Simulation summary

| crystal | symmetry | method | remark | result |
|---|---|---|---|---|
| orthorhombic Sc2Te2Se | Fdd2, #43 | r2SCAN+rVV10 | - | density 5.07 g/cm³ |
| SiB2CS2 | P3m1 | derived from diffusion Monte Carlo on cohesion (with LDA's fixed nodes) and from the RPA on formation and cohesion (on r2SCAN's orbitals) | - | shortfall of the RPA's cohesive energy 0.33 eV per atom |
| trigonal Ag3ZrNbS5 (silver zirconium niobium sulfide) | P3m1, #156 | r2SCAN+rVV10 | - | net magnetic moment 0.00 μB/atom |
| orthorhombic Mo4Ir5Ge (molybdenum iridium germanide) | Amm2, #38 | r2SCAN | - | density 15.90 g/cm³; energy above competing phases 83 meV/atom; cohesive energy 6.46 eV/atom; states at Fermi level 0.56 per eV per atom |
| Tb2FeNiSi2 | Pmn21 | r2SCAN | 4f moments left out | largest atomic moment 2.60 μB; magnetisation 0.00 T; size of the spin polarisation at Fermi level 0.00 %; lead of parallel spins over the best other order -98 meV per magnetic atom |
| cubic KMn2F6 (potassium manganese fluoride) | Fm-3m, #225 | r2SCAN+U | - | net magnetic moment 1.00 μB/atom |
| monoclinic FeV3S4Cl4 | Cc, #9 | r2SCAN+D4 | - | density 3.31 g/cm³; energy above competing phases 37 meV/atom |
| ErFe3N4 | I-42m | r2SCAN | - | formation energy -0.52 eV/atom |
| monoclinic Y2NiSnSe6 (yttrium nickel tin selenide) | P21/c, #14 | r2SCAN+rVV10 | - | largest atomic moment 1.27 μB; magnetisation 0.00 T; lead of parallel spins over the best other order -19 meV per magnetic atom |
| triclinic MgB12H9 | P1, #1 | r2SCAN | - | bulk modulus 27 GPa |
| tetragonal SrCoPdAs2 (strontium cobalt palladium arsenide) | I-4m2, #119 | r2SCAN | - | largest atomic moment 1.77 μB; magnetisation 0.00 T; size of the spin polarisation at Fermi level 0.00 %; lead of parallel spins over the best other order -5 meV per magnetic atom |
| monoclinic MgSb5 (magnesium antimonide) | C2/m, #12 | r2SCAN+rVV10 | - | density 5.96 g/cm³; cohesive energy 2.75 eV/atom; states at Fermi level 0.058 per eV per atom |